With scalar-relativistic PBE0, we obtain for the Cu–I pair (neutral atoms, isolated) (lowest-energy electronic solution found, vs. two non-interacting atoms) (remark: not checked against measurements) a potential energy of interaction with the atoms 0.7 Å apart of 717.5 eV, a potential energy of interaction with the atoms 0.8 Å apart of 435.5 eV, a potential energy of interaction with the atoms 0.9 Å apart of 262.9 eV, a potential energy of interaction with the atoms 1 Å apart of 159.2 eV, a potential energy of interaction with the atoms 1.1 Å apart of 97.65 eV and a potential energy of interaction with the atoms 1.2 Å apart of 60.63 eV.

Calculations on an In atom (bonded to 6 O; 2.86 Å from the defect) at interstitial H (charge +1; as a hydroxyl; nearest metals Ga at 2.5 Å, Ga at 2.6 Å, Ga at 2.6 Å, In at 2.8 Å and In at 2.9 Å) in amorphous In-Ga-O with In:Ga = 2:1 with r2SCAN (remark: not checked against measurements; a learned potential made the glass; without the cell's charged background, about 0.2 eV higher per unit of positive charge; with the core hole its sign may differ) yield an In 1s binding energy shift in the initial-state approximation, relative to the In mean in the pristine film of 0.40 eV and an initial-state contribution to the In 1s binding energy shift, referenced to the same atom with no defect present of -0.17 eV.

With r2SCAN, we obtain for a free-standing wire, 0.95 nm across and running along [110], of cubic AlPt (P2$_{1}$3, No. 198) (34 atoms per unit cell, composition Al$_{17}$Pt$_{17}$) (remark: partly reconstructed from the ideal cut) a density of states at the Fermi level of 0.231 states/(eV atom).

With RPBE + harmonic transition-state theory on rescaled rev-vdW-DF2 geometries and vibrations, we obtain for inward diffusion of O at the Si-terminated MnP-type RhSi(011) surface (axes b < a < c, 1.3 O atoms/nm², from its most stable site on the surface to that up to 2.15 Å deep) (remark: not checked against measurements) a base-10 logarithm of the rate constant in s⁻¹ at 200 °C of -17.1, a base-10 logarithm of the rate constant in s⁻¹ at 300 °C of -12.0 and a base-10 logarithm of the rate constant in s⁻¹ at 400 °C of -8.3.

Calculations on the reaction O-H* + PCl3 → O-PCl2* + HCl on non-crystalline SiO$_{2}$ with 4.1 surface OH groups per square nanometer (1.45 nm² supercell) with HSE06-D3(BJ)//r2SCAN+rVV10 (remark: r2SCAN+rVV10 missed its lab check on barriers; one patch of a glass that a learned potential made; the slab has a lower form) yield an E$_{TS}$ − E$_{IS}$, with the adsorbed state as initial state (IS) of 1.64 eV and a transition-state energy referenced to the reactants at infinite separation of 0.89 eV.

Calculations on one H substituting for O in amorphous In-Ga-Zn oxide (In:Ga:Zn = 3:1:1) with DD-PBE0 (remark: a learned potential made the glass; not checked against measurements; leaves out levels buried in the valence band; some of its traps are shallow in r2SCAN, and may ionise in a larger cell) yield a site-to-site spread (SD) of the occupied defect Kohn-Sham eigenvalue, charge state -1 of 0.36 eV.

Calculations on the reaction C6H17N2Si* + H2 → SiMe2(NMe2)2 + H* at a full inhibitor layer of bis(dimethylamino)dimethylsilane (bound by SiMe2(NMe2)2 → SiC6H17N2* + ½ H2; 0.7 per nm²) on clean cobalt (0001) surface (1.47 nm² supercell) with optB88-vdW//r2SCAN+rVV10 (remark: r2SCAN+rVV10 missed its lab check on layers' densities and losses; a higher saddle may lie on the way) yield a transition-state energy referenced to the reactants at infinite separation of 0.40 eV.

With LC-ωPBE-D3(BJ)/SMD//B3LYP-D4, we obtain for aqueous-phase HF attack cleaving the Hf–N linkage of the Hf(OH)$_{3}$-NHHf(OH)$_{3}$ cluster representing an oxidized hafnium nitride surface (with 3 extra explicit water molecules and 1 M etchant, route where the new group first attaches to the metal) (remark: this method missed its lab check; includes the metal's uptake of water; the metal may hold too few waters; forms with a further bridge, which can be much lower, were left out) a complexation free energy at 25 °C (reactant complex minus separated reactants) of -160.6 kJ mol⁻¹, an activation free energy from the separated reactants to the first transition state (Hf–F bond formation) at 25 °C of -142.2 kJ mol⁻¹, a relative free energy of the pre-cleavage intermediate carrying a new non-aqua ligand on the metal (25 °C, sum of isolated reactants set to zero) of -193.3 kJ mol⁻¹ and a G(product complex) − G(separated reactants) at 25 °C of -253.8 kJ mol⁻¹.